First-principles data

Calculations on a (100) slab of L21 Au2ZrIn (terminated by 2 Au over ZrIn) with r²SCAN yield a work function Φ of 4.81 eV. Calculations on the H interstitial in AgZnPS4 in Pna2_1 (in the growth that favours it most) with r2SCAN with HSE06 band edges (remark: further charges may be stable) yield a formation energy with the Fermi level at midgap of 1.65 eV.